Simulation summary

1. lead titanium oxide (P4mm), +1.5% biaxial strain parallel to (001): PBEsol on HSE06 bands with spin–orbit coupling 300 K hole mobility μ_p, avg. over crystal directions 86.57 cm2/V·s, 300 K average hole mobility in the plane of the applied strain 107.1 cm2/V·s, μ_p normal to the strained plane at 300 K 45.46 cm2/V·s
2. TiSiC2 (R3m), uniaxial strain ε = +2% along [1-100]: PBEsol on HSE06 bands with spin–orbit coupling 300 K hole mobility μ_p, avg. over crystal directions 76.93 cm2/V·s, hole mobility parallel to the applied stress at 300 K 48.48 cm2/V·s, 300 K mobility of holes averaged over directions perpendicular to the stress 91.16 cm2/V·s